| crystal | space group | system | method | remark | result |
|---|---|---|---|---|---|
| Ta3Nb3Mo2 | R-3m | - | DFT (PBEsol) | - | average volume per atom 16.9 A^3/atom |
| Sr4MoVO8 | Cmmm | neutral O vacancy (next to 1 V), 28-atom cell | DFT (r2SCAN) | - | average outward displacement of the defect's nearest neighbors 0.135 Å; displacement d_max of the most displaced host atom 0.135 Å |
| Co2HfSi2 | I4/mmm | - | BLYP | - | mean density of states in a window of roughly ±0.4 eV centred on EF 0.552 states/eV per atom |
| Hf2WIrO8 | Cmmm | neutral hafnium vacancy (V_{Hf}), calculated in a cell of 24 atoms | r²SCAN+D3(BJ)-ATM | - | total spin moment per cell 2 μB; maximum local spin moment 0.836 μB |
| Heusler NbCo2Ga | - | (110) facet, 8.3-Å-thick slab | DFT (PBEsol) | - | surface energy σ 2.22 J/m2 |
| MnSi2 (manganese disilicide) | I4/mmm | - | DFT (PBEsol) | without LO-TO splitting | ω_max(Γ) 502 cm⁻¹ |
| NbS | P3m1 | B substituting for S, 1 in 18 | DFT (r2SCAN) | - | substitutional energy 0.55 eV |
| HgZnC4N4Se4 | I-4 | boron incorporated on the carbon sublattice (B_{C}), sublattice concentration 1/8 | LDA+U | - | total spin moment per cell 1 μB; maximum local spin moment 0.174 μB |
| HfZrO4 (HZO) | I4_1md | - | DFT (r2SCAN) | - | cell length a 7.178 Å; c 10.43 Å |
| Ru3Co | P63/mmc | (10-10) surface, 4.6 Å film | DFT (PBEsol) | - | surface energy σ 3.16 J/m2 |
| rhombohedral sodium azide | - | neutral sodium vacancy (V_{Na}), calculated in a cell of 32 atoms | DFT (r2SCAN) | - | total spin moment per cell 1 μB; maximum local spin moment 0.044 μB |
| Y8NSe3S3 | R-3m | neutral nitrogen self-interstitial (N_{i}), 30-atom cell, μi = μi(pure element) | DFT (r2SCAN) | - | defect formation energy -1.61 eV |
| Zn8S5SeTe2 | P3m1 | - | DSH | - | computed maximum bandgap in the neighbourhood of the Fermi energy 1.547 eV; computed electronic gap between occupied and empty levels 1.547 eV |
| Rb2Cu2Mn2Te3S | C2 | - | DFT (PBEsol) | not the ground state | formation energy -0.47 eV per atom |
| Ni6In2N | Fm-3m | (111) facet, 13.0-Å-thick slab | DFT (PBEsol) | - | surface energy σ 1.42 J/m2 |
| Sc4Ag2InAl | R-3m | neutral scandium vacancy (V_{Sc}) (next to 4 Ag, 1 Al, 3 In and 6 Sc), calculated in a cell of 32 atoms | r²SCAN+SOC | - | mean density of states in a window of roughly ±0.4 eV centred on EF 0.726 states/eV per atom |